Calculated properties

We ran r²SCAN+rVV10 on C26H18I2N2Pd (space group P-1) and found that its avg. Bader charge (N) is -1.26 e, its avg. Bader charge (H) is 0.07 e, its avg. Bader charge (Pd) is 0.49 e, its avg. Bader charge (C) is 0.06 e and its avg. Bader charge (I) is -0.39 e.
We ran r²SCAN+rVV10 on CsGeI₂Br (space group Cm, monoclinic) and found that its distance to the convex hull is 4 meV per atom, its cohesive energy of the solid is 2.88 eV per atom, its calculated density is 4.52 g cm⁻³ and its DFT+SOC formation energy is -1.021 eV per atom.
We ran r2SCAN on GaFe₃ (space group Pm3̄n, cubic) and found that its average Bader volume per Fe atom is 12.0 Å3 and its average Bader volume per Ga atom is 13.4 Å3.
We ran r2SCAN on Zn₄Ag₈Ba (space group I4/mmm, tetragonal) and found that its Im ε_inter at ħω = 3 eV is 3.8 and its Im ε_inter at ħω = 5 eV is 4.6.
We ran r2SCAN on Ir₃Si (space group I4/mcm, tetragonal) and found that its Im ε_inter at ħω = 3 eV is 29 and its Im ε_inter at ħω = 5 eV is 11.
When Cu₈MgY₃ (space group R3m, rhombohedral) is calculated with r2SCAN, the 450 nm reflectance is 49 %, the 550 nm reflectance is 57 %, the 633 nm reflectance is 61 % and the 650 nm reflectance is 62 %.
When ZnZrHf₂ (space group P4mm, tetragonal) is calculated with r2SCAN, the ħω_p is 4.03 eV, the root-mean-square Fermi velocity is 3.82 ×10⁵ m/s, the electrical resistivity times electron MFP is 12.7 ×10⁻¹⁶ Ω m², the lowest plasma frequency ωp is 2.89 eV, the ħω_p (max) is 4.49 eV and the resistivity–mean free path product along the best axis is 10.4 ×10⁻¹⁶ Ω m².
When CoGd₂Si₂ (space group C2/m, monoclinic) is calculated with r2SCAN, the Co magnetic moment is -1.15 μB.
We ran r²SCAN+rVV10 on CsHg2InCl8 (space group P-1) and found that its average Bader volume per Cs atom is 38.8 Å3, its average Bader volume per Hg atom is 24.2 Å3, its average Bader volume per In atom is 13.7 Å3 and its average Bader volume per Cl atom is 30.4 Å3.
When CrMo₂Nb (space group F4̄3m, cubic) is calculated with r2SCAN, the Nb magnetic moment is -0.28 μB and the Cr magnetic moment is 1.22 μB.
We ran r2SCAN on Ag₄BaS₃ (space group Cmcm, orthorhombic) and found that its splitting of the top two valence bands is 0.20 eV.
We ran r2SCAN on Zr₄SiC₂P (space group P6̄m2, hexagonal) and found that its nearest-neighbour Zr–C distance is 2.33 angstrom, its nearest-neighbour Zr–P distance is 2.65 angstrom and its nearest-neighbour Zr–Si distance is 2.84 angstrom.
When Hf6ZnIn2 (space group P-62m) is calculated with r2SCAN, the atomic volume is 21.2 A^3/atom.
When Ba4LuRe2O12 (space group R-3m) is calculated with r2SCAN, the ħω_p is 0.78 eV, the root-mean-square Fermi velocity is 1.19 ×10⁵ m/s, the electrical resistivity times electron MFP is 104 ×10⁻¹⁶ Ω m², the lowest plasma frequency ωp is 0.68 eV, the ħω_p (max) is 0.83 eV and the resistivity–mean free path product along the best axis is 97.1 ×10⁻¹⁶ Ω m².
We ran r2SCAN on Zr3Rh4Cu (space group Pmmm) and found that its occupation n_4d per Zr atom is 2.9, its centre of gravity of the occupied Zr 4d states with respect to the Fermi energy is -3.30 eV, its occupation n_4d per Rh atom is 8.3, its centre of gravity of the occupied Rh 4d states with respect to the Fermi energy is -3.14 eV, its occupation n_3d per Cu atom is 9.7 and its centre of gravity of the occupied Cu 3d states with respect to the Fermi energy is -3.12 eV.
We ran r2SCAN on ZnNa₄TeO₆ (space group C2, monoclinic) and found that its splitting of the top two valence bands is 0.00 eV.
We ran HSE06 on NaSn(BF4)F2 (space group P1) and found that its computed E_gap is 5.64 eV.
We ran r²SCAN+rVV10 on NiAu₂(NH₃)₂(CN)₄ (space group C2/c, monoclinic) and found that its modulus of the Ni atomic spin moment with SO coupling is 1.64 μB.
We ran r²SCAN shifted to the HSE06 gap on TlH₅P₂O₈ (space group C2/c, monoclinic) and found that its RI at 589 nm (vibration direction 40° from a) is 1.60, its n (E ∥ b, λ = 589 nm) is 1.64 and its refractive index n for 589 nm light polarised at 28° to the c axis is 1.65.
We ran r2SCAN on BiAu₁₄Ag (space group P4/mmm, tetragonal) and found that its DOS at EF is 0.31 per eV per atom.
We ran r2SCAN on ZnMgCa₂ (space group Cmcm, orthorhombic) and found that its ħω_p is 4.12 eV, its root-mean-square Fermi velocity is 4.95 ×10⁵ m/s, its electrical resistivity times electron MFP is 15.8 ×10⁻¹⁶ Ω m², its lowest plasma frequency ωp is 3.14 eV, its ħω_p (max) is 4.76 eV and its resistivity–mean free path product along the best axis is 12.7 ×10⁻¹⁶ Ω m².
We ran r²SCAN shifted to the HSE06 gap on ScCuEuS₃ (space group Cmcm, orthorhombic) and found that its index of refraction along a at a wavelength of 589 nm is 2.46, its n (E ∥ b, λ = 589 nm) is 2.82 and its refractive index nc at 589 nm is 2.75.
We ran r²SCAN+rVV10 on C₂₈H₂₂Ag₂Cl₂O₈ (space group P1̄, triclinic) and found that its avg. Bader charge (Ag) is 0.68 e, its avg. Bader charge (H) is 0.08 e, its avg. Bader charge (C) is -0.05 e, its avg. Bader charge (O) is -1.04 e and its avg. Bader charge (Cl) is 3.26 e.
We ran r²SCAN shifted to the HSE06 gap on CdYIO₆ (space group P3̄1c, trigonal) and found that its real part of the refractive index at 589 nm with the electric field perpendicular to c is 1.98 and its refractive index nc at 589 nm is 1.90.
We ran r2SCAN on InLiAs (space group P3̄m1, trigonal) and found that its splitting of the top two valence bands is 0.92 eV.
We ran r2SCAN on PdCa₃Si₃ (space group Cmcm, orthorhombic) and found that its computed E_gap is 0.00 eV.
We ran r²SCAN+rVV10 on Bi₂La₆SbTe₃ (space group C2/m, monoclinic) and found that its avg. Bader charge (La) is 1.54 e, its avg. Bader charge (Bi) is -1.62 e, its avg. Bader charge (Sb) is -1.73 e and its avg. Bader charge (Te) is -1.42 e.
We ran r2SCAN on Ir₅NiCr₆ (space group Immm, orthorhombic) and found that its DOS at EF is 1.17 per eV per atom.
We ran r2SCAN on the 193Ir Mössbauer resonance in Ir₅Ce₂B₄ (space group Fmmm, orthorhombic) and found that its average isomer shift relative to Ir metal is 0.31 mm/s.
When Mg₂YLiS₄ (space group P2/m, monoclinic) is calculated with r2SCAN, the heat of formation is -1.87 eV per atom.
We ran r2SCAN on InPt₃Ca₃ (space group Cmcm, orthorhombic) and found that its DOS at EF is 0.36 per eV per atom.
When RhNi₅Fe₂ (space group Pbam, orthorhombic) is calculated with r2SCAN, the computed E_gap is 0.00 eV.